crystal, symmetry, case, experiment, functional, result
wurtzstannite copper zinc germanium sulfide, -, on the lattice of Cu2ZnSnS4, "unstrained Cu2ZnGeS4 (orthorhombic, Pmn21): band gap = 2.04 eV", DFT (PBE), computed E_gap 0.28 eV
ZrHfC2, R-3m, +3% shear strain between [1-100] and [0001], -, DFT (PBE), avg. NN distance rNN 2.301 Å; shortest C–neighbor distance in the first coordination shell 2.296 Å; maximum first-shell C–neighbour separation r_max 2.368 Å
2H-SiGe, -, -0.75% uniaxial strain along [1-100], -, PW91, lowest Γ-point phonon frequency excluding acoustic modes (imaginary reported as negative) 70.80 1/cm
Nb2SrC2, P2/m, -, -, BLYP, "near-Fermi-level density of states (DOS, window half-width ≈ 0.2 eV) 0.520 states/eV per atom"
GeSiO4, C2, -3% uniaxial strain along [001], -, MACE-MPA-0 (machine-learned potential), mean atomic volume 16.1 Å^3/atom
AlBN2, P3m1, -, -, DFT (LDA), electron effective mass 0.49 mₑ
MgBr2, R-3m, -, MgBr2 (P-3m1): band gap = 8.2 eV, HSE06@PBE, computed E_gap 5.57 eV
ZrHfGeSiO8, I-4, +1.5% uniaxial strain along [100], -, DFT (PBE), lattice parameter c 10.57 Å; crystal density 6.647 g/cc; avg. NN distance rNN 1.803 Å; shortest Zr–neighbor distance in the first coordination shell 2.192 Å; maximum first-shell Zr–neighbour separation r_max 2.257 Å; average transverse strain -0.480 %